DFT results

According to PBEsol ΔSCF on r2SCAN+rVV10 geometries, an O atom (in C2H6AlO3; bonded to C and O; accepting an H bond from O) of the adsorbed product of the step O-AlMe2* + O3 → O-AlMe(OOOMe)* (earlier: AlMe3 monomer binds at O-H and loses Me as CH4) on hydroxylated α-Al2O3(0001), with 15.3 bridging OH per nm² (coverage 0.73 per nm²) (remark: its lab check passed, but had no case like this; the product may have lower forms; less sure, as electrons probably drifted into a level that the hole pulls down) has a core-level O 1s binding energy (from the vacuum level of the adsorbate-free surface, calibrated to one measured line) of 537.62 eV and a core-level O 1s binding-energy shift (relative to the substrate's own line) of 3.28 eV. At the r2SCAN ΔSCF on r2SCAN+rVV10 geometries level, a surface O atom (bonded to 3 Hf, and to Zr of the adsorbate; 1.4 Å below the adsorbate-free surface's top heavy atom) beside intact adsorbed ZrCl4 on hydroxylated monoclinic HfO$_{2}$(-111) surface (2.3 terminal OH/nm², 2.3 bridging OH/nm²) (adsorbed at a surface density of 0.76 × 10¹⁴ per cm²) (remark: its lab check passed, but had no case like this; at best metastable, as a reacted form is lower; a bond of the surface opens) shows a core-level O 1s binding energy (from the vacuum level of the adsorbate-free surface, calibrated to one measured line) of 535.45 eV, a core-level O 1s binding-energy shift (relative to the substrate's own line) of 0.25 eV, an initial-state part of the O 1s shift (relative to the substrate's own line) of 0.29 eV and a final-state (screening) part of the O 1s shift (relative to the substrate's own line) of -0.04 eV. According to HSE06 ΔSCF on r2SCAN+rVV10 geometries, an O atom (bonded to 2 Si of the surface) of reacted N2O (split into N2 (with no bond to the surface) and O (on Si)) on Si(100)-(2×1), with one H on each dimer atom (coverage 0.85 per nm²) (remark: other products may be lower) has a core-level O 1s binding energy (from the vacuum level of the adsorbate-free surface, calibrated to one measured line) of 535.90 eV. At the r2SCAN ΔSCF on r2SCAN+rVV10 geometries level, an O atom (in C9H17N2O3Zr; bonded to C and O; accepting an H bond from O) of the adsorbed product of the step O-Zr(C5H5)(NMe2)2* + O3 → O-Zr(C5H5)(NMe2)(NMeCH2-OOOH)* (earlier: ZrCp(NMe2)3 binds at O-H and loses NMe2 as HNMe2) on α-cristobalite SiO2(101) with 4.9 single silanols per nm² (coverage 0.61 per nm²) (remark: its lab check passed, but had no case like this; the product may have lower forms; less sure, as electrons probably drifted into a level that the hole pulls down) shows a core-level O 1s binding energy (from the vacuum level of the adsorbate-free surface, calibrated to one measured line) of 538.93 eV, a core-level O 1s binding-energy shift (relative to the substrate's own line) of 0.96 eV and a final-state (screening) part of the O 1s shift (relative to the substrate's own line) of -0.96 eV. At the PBEsol ΔSCF on r2SCAN+rVV10 geometries level, an O atom (bonded to C, and to Ru of the surface; one of 2 alike) of intact adsorbed Co(CO)3(NO) on bare RuAl(110) (coverage 1.00 per nm²) (remark: its lab check passed, but had no case like this; at best metastable, as a reacted form is lower) shows a core-level O 1s binding energy (from the Fermi level, calibrated to one measured line) of 531.03 eV. According to RPBE ΔSCF on r2SCAN+rVV10 geometries, an O atom (bonded to H and C, and to Ta of the surface) of intact adsorbed EtOH on TaN(100) (cubic, clean, distorted) (adsorbed at a surface density of 0.65 × 10¹⁴ per cm²) (remark: its lab check passed, but had no case like this; the thin slab distorts; the surface is metastable, as it has a lower form; the slab is probably too thin, so it may be 0.4 eV off) has a core-level O 1s binding energy (from the Fermi level, calibrated to one measured line) of 534.47 eV. According to r2SCAN ΔSCF on r2SCAN+rVV10 geometries, a surface O atom (bonded to Ir, and to C and Al of the adsorbate; 0.9 Å above the adsorbate-free surface's top heavy atom) beside reacted AlMe2Cl (split into CH3AlCl (on Ir and O) and CH3 (on O)) on p(2×2)-O/Ir(111) (0.25 ML, fcc hollow) (adsorbed at a surface density of 0.98 × 10¹⁴ per cm²) (remark: its lab check passed, but had no case like this; other products may be lower) has a core-level O 1s binding energy (from the Fermi level, calibrated to one measured line) of 531.17 eV. According to PBEsol ΔSCF on r2SCAN+rVV10 geometries, an O atom (bonded to C, and to Si of the surface) of intact adsorbed CO2 on bare NiSi(010), in the setting Pnma, whose b is the shortest axis (coverage 0.89 per nm²) (remark: its lab check passed, but had no case like this; the thin slab distorts; the surface is metastable, as it has a lower form) has a core-level O 1s binding energy (from the Fermi level, calibrated to one measured line) of 531.48 eV. At the RPBE ΔSCF on r2SCAN+rVV10 geometries level, an O atom (in C4H8O; bonded to C, and to 3 Ti of the surface) of reacted butanal (turned into C4H9O2 (with OH from the slab, on Ti)) on TiN(111) with a complete O monolayer at the would-be N positions and 1/3 ML of H bound to O (adsorbed at a surface density of 1.08 × 10¹⁴ per cm²) (remark: its lab check passed, but had no case like this; an idealized termination; other products may be lower) shows a core-level O 1s binding energy (from the Fermi level, calibrated to one measured line) of 531.56 eV. According to PBEsol ΔSCF on r2SCAN+rVV10 geometries, an O atom (in CO; bonded to C) of the adsorbed product of the step Mo(CO)6 → Mo(CO)5* + CO* on clean (111) surface of platinum (adsorbed at a surface density of 0.94 × 10¹⁴ per cm²) (remark: its lab check passed, but had no case like this; the program warned about the relaxation's electronic state; the product may have lower forms) has a core-level O 1s binding energy (from the Fermi level, calibrated to one measured line) of 530.44 eV. According to HSE06 ΔSCF on r2SCAN+rVV10 geometries, a surface O atom (bonded to H and Ga; donating an H bond to O; level with the surface's top heavy atom) of a-InGaZnO$_{4}$ with OH coverage of 6.9 nm⁻² (remark: its lab check passed, but had no case like this; one small patch, and a learned potential made the glass; the surface is metastable, as it has a lower form) has a core-level O 1s binding energy (from the vacuum level, calibrated to one measured line) of 536.12 eV and a core-level O 1s binding-energy shift (relative to the substrate's own line) of 1.58 eV. According to r2SCAN ΔSCF, an O atom (bonded to 3 Hf at 2.06 to 2.07 Å; 2.4 Å from the defect's centre; 3.9 Å into the amorphous HfO2 from the electrode's outer plane) at an O vacancy (1.8 Å into the amorphous HfO2 from the electrode's outer plane) in a stack of Ti$_{3}$AlC(001)/a-HfO$_{2}$/Ti$_{3}$AlC(001) stack (remark: atoms' shifts narrowly missed their lab check; one small model of the interface; the stack's own moments are left out; the oxide's binding energies are probably too high) has a core-level O 1s binding energy (from the Fermi level, calibrated to one measured line) of 530.88 eV. According to PBEsol ΔSCF on r2SCAN+rVV10 geometries, a surface O atom (bonded to 3 Mo, and to Si of the adsorbate; 0.3 Å above the adsorbate-free surface's top heavy atom) beside the adsorbed product of the step SiMe3(NMe2) → SiMe3* + NMe2* on Mo(110), with half a layer of O in threefold hollows (2×1) (coverage 0.89 per nm²) (remark: its lab check passed, but had no case like this; the product may have lower forms) has a core-level O 1s binding energy (from the Fermi level, calibrated to one measured line) of 531.55 eV. According to r2SCAN ΔSCF on r2SCAN+rVV10 geometries, an O atom (bonded to H and C) of intact adsorbed EtCOOH on clean (111) surface of copper (adsorbed at a surface density of 1.14 × 10¹⁴ per cm²) (remark: its lab check passed, but had no case like this) has a core-level O 1s binding energy (from the Fermi level, calibrated to one measured line) of 533.55 eV. At the HSE06 ΔSCF on r2SCAN+rVV10 geometries level, a surface O atom (bonded to Ti and 4 Sr; 1.6 Å below the surface's top heavy atom; one of 4 alike) of hydroxylated tetragonal SrTiO3(001), SrO-ended, with 3.3 OH that bridge two Sr and 3.3 lattice OH per nm² (remark: its lab check passed, but had no case like this; the real surface's full reconstruction is left out; the surface is metastable, as it has a lower form) shows a core-level O 1s binding energy (from the vacuum level, calibrated to one measured line) of 532.22 eV and a core-level O 1s binding-energy shift (relative to the substrate's own line) of -0.28 eV. According to RPBE ΔSCF on r2SCAN+rVV10 geometries, an O atom (bonded to S) of gaseous thionyl chloride (SOCl2) (free molecule) has a core-level O 1s binding energy (from the vacuum level, calibrated to one measured line) of 539.01 eV and a core-level O 1s binding-energy shift (relative to O bonded to 2 H in gaseous H2O) of -0.89 eV. According to r2SCAN ΔSCF on r2SCAN+rVV10 geometries, a surface O atom (bonded to Zn, and to Sn of the adsorbate; accepting an H bond from O; 0.5 Å above the adsorbate-free surface's top heavy atom) beside the adsorbed product of the step O-H* + Sn(NMe2)4 → O-Sn(NMe2)3* + HNMe2 on hydroxylated wurtzite ZnO(0001) (5.6 bridging OH/nm²) (adsorbed at a surface density of 0.92 × 10¹⁴ per cm²) (remark: its lab check passed, but had no case like this; the slab has an unscreened polarization field; the slab's own field lowers the top's lines by roughly 0.2 eV against the substrate's; the product may have lower forms) has a core-level O 1s binding energy (from the vacuum level of the adsorbate-free surface, calibrated to one measured line) of 532.21 eV, a core-level O 1s binding-energy shift (relative to the substrate's own line) of -1.06 eV and an initial-state part of the O 1s shift (relative to the substrate's own line) of -1.08 eV. According to HSE06 ΔSCF on r2SCAN+rVV10 geometries, an O atom (bonded to C and Si; one of 3 alike) of gaseous trimethoxy(methyl)silane (SiMe(OMe)3) (free molecule) has a core-level O 1s binding energy (from the vacuum level, calibrated to one measured line) of 537.82 eV and a core-level O 1s binding-energy shift (relative to O bonded to 2 H in gaseous H2O) of -2.08 eV. According to r2SCAN ΔSCF on r2SCAN+rVV10 geometries, an O atom (bonded to C, and to Si of the surface) of intact adsorbed MeCHO on amorphous Si$_{3}$N$_{4}$ slab terminated by NH$_{2}$ (4.3 nm⁻²) and NH (4.3 nm⁻²) (adsorbed at a surface density of 0.86 × 10¹⁴ per cm²) (remark: its lab check passed, but had no case like this; one small patch, and a learned potential made the glass; the surface is metastable, as it has a lower form; at best metastable, as a reacted form is lower) has a core-level O 1s binding energy (from the vacuum level of the adsorbate-free surface, calibrated to one measured line) of 535.04 eV. At the r2SCAN ΔSCF on r2SCAN+rVV10 geometries level, an O atom (in O2; bonded to O, and to 2 Rh of the surface) of reacted O3 (split into O (on Rh) and O2 (on Rh)) on clean (111) surface of rhodium (adsorbed at a surface density of 1.01 × 10¹⁴ per cm²) (remark: other products may be lower) shows a core-level O 1s binding energy (from the Fermi level, calibrated to one measured line) of 531.30 eV. According to RPBE ΔSCF on r2SCAN+rVV10 geometries, an O atom (bonded to C, and to Ru of the surface; one of 3 alike) of intact adsorbed W(CO)6 on bare Ru(0001) (coverage 0.99 per nm²) (remark: its lab check passed, but had no case like this; at best metastable, as a reacted form is lower) has a core-level O 1s binding energy (from the Fermi level, calibrated to one measured line) of 530.82 eV. According to r2SCAN ΔSCF on r2SCAN+rVV10 geometries, a surface O atom (bonded to H and In, and to Hf of the adsorbate; 0.8 Å above the adsorbate-free surface's top heavy atom) beside the adsorbed product of the step O-H* + HfCl4 → O-HfCl3* + HCl on surface-hydroxylated bixbyite-structured In$_{2}$O$_{3}$(111) bearing 3.4 bridge-bonded OH per nm² (adsorbed at a surface density of 0.56 × 10¹⁴ per cm²) (remark: its lab check passed, but had no case like this; the product may have lower forms) has a core-level O 1s binding energy (from the vacuum level of the adsorbate-free surface, calibrated to one measured line) of 536.04 eV, a core-level O 1s binding-energy shift (relative to the substrate's own line) of 2.17 eV, an initial-state part of the O 1s shift (relative to the substrate's own line) of 0.83 eV and a final-state (screening) part of the O 1s shift (relative to the substrate's own line) of 1.34 eV. According to PBEsol ΔSCF on r2SCAN+rVV10 geometries, a surface O atom (bonded to Sn, and to Si of the adsorbate; accepting an H bond from O; level with the adsorbate-free surface's top heavy atom) beside the adsorbed product of the step O-H* + SiMe3(NMe2) → O-SiMe3* + HNMe2 on hydroxylated rutile SnO2(110), with 4.7 terminal OH and 4.7 bridging OH per nm² (adsorbed at a surface density of 0.78 × 10¹⁴ per cm²) (remark: its lab check passed, but had no case like this; the product may have lower forms) has a core-level O 1s binding energy (from the vacuum level of the adsorbate-free surface, calibrated to one measured line) of 535.71 eV and a core-level O 1s binding-energy shift (relative to the substrate's own line) of -0.23 eV. At the RPBE ΔSCF on r2SCAN+rVV10 geometries level, an O atom (bonded to C and Si, and to Al of the surface; O-C 1.45 Å, O-Si 1.74 Å, O-surface Al 2.07 Å) of intact adsorbed Si(OEt)4 on clean (110) surface of NiAl (adsorbed at a surface density of 1.08 × 10¹⁴ per cm²) (remark: its lab check passed, but had no case like this; partly dissociated, with a bond stretched by over 18%) shows a core-level O 1s binding energy (from the Fermi level, calibrated to one measured line) of 532.47 eV. At the PBEsol ΔSCF on r2SCAN+rVV10 geometries level, an O atom (in C6H5CoO; bonded to C, and to W of the surface) of the adsorbed product of the step CoCp(CO)2 → Co(C5H5)(CO)* + CO* on clean (110) surface of tungsten (adsorbed at a surface density of 0.88 × 10¹⁴ per cm²) (remark: its lab check passed, but had no case like this; the product may have lower forms) shows a core-level O 1s binding energy (from the Fermi level, calibrated to one measured line) of 530.88 eV.